Simulation summary

a-InGaZnO4 (cooling rate 3 K/ps), O atom (bonded to 1 In, 2 Ga and 1 Zn; to 1 In and 2 Ga without the defect; 2.80 Å from the defect) at an O vacancy holding one H (charge +1; as H on metal; the missing O was bonded to 2 Ga and 2 Zn; nearest metals Zn at 1.6 Å, Zn at 2.2 Å, Ga at 2.3 Å, Ga at 2.6 Å and Ga at 3.5 Å) by LAK on r2SCAN geometries (remark: such values missed their lab check; a learned potential made the glass) => ¹⁷O quadrupole coupling constant (C_Q) 4.90 MHz